compound	space group	system	observed	theory	remark	result
wurtzite SiGe	-	-	-	PBEsol	-	volume 21.2 Å³ per atom
magnesium zinc oxide Mg2Zn3O5	R3m	+1.6% biaxial strain in the (0001) plane	Zn0.6Mg0.4O (alloy, wurtzite, P63mc): optical gap 4.35 eV (film, 298 K, direct-gap plot, excitonic edge, barrier layer, optical transmittance)	PBE	-	theoretical smallest direct gap 1.183 eV
ScB3N4	Pmm2	-	-	vdW-DF-cx	doubtful	density of states within about 0.2 eV of the Fermi level 0.115 states/eV per atom
aluminum tantalate (AlTaO4)	Pbcn	-1.6% biaxial strain in the (010) plane	-	MACE-MPA-0 (machine-learned potential)	-	lowest optical phonon at the zone centre (negative if imaginary) 88.89 cm⁻¹
indium gallium aluminum nitride InGa3Al2N6	P-4m2	-	-	PBE	without LO-TO splitting	highest zone-center phonon frequency 750 cm⁻¹
TaSbO5	Amm2	-	-	HSE06@PBE	-	theoretical smallest direct gap 3.585 eV
Zr5Al2C3	R-3m	-	-	SevenNet-l3i5 (machine-learned potential)	-	bulk modulus 129 GPa
lithium strontium tin sulfide Li2SrSnS4	I-42m	at 1 GPa	-	r2SCAN	-	lowest optical phonon at the zone centre (negative if imaginary) 101.8 cm⁻¹; mean electronic relative permittivity 4.723; long-wavelength refractive index (mean over directions) 2.173; birefringence (extraordinary less ordinary index) -0.031